Simulation summary

[r²SCAN on r²SCAN+rVV10 geometries] freestanding (100)-oriented film of rocksalt MgO (Fm-3m, 7 cation layers thick), 3×3 cell, bare, doped with 1 Zn for Mg per 79 Å² cell, dopants in the second cation layer (remark: the same calculation in r2SCAN+rVV10 missed its lab check): segregation energy from the film's middle (negative if favorable) = -0.047 eV per Zn
[r²SCAN+rVV10] slab model of the monoclinic ZrO2 (001) surface (P21/c, free-standing, 6 cation layers), 2×1 cell, bare, doped with 1 Zn for Zr and 1 O vacancy per 54 Å² cell, dopants in the second cation layer (remark: this method missed its lab check; the doped film is only metastable with the dopants in the middle): segregation energy from the film's middle (negative if favorable) = -0.558 eV per Zn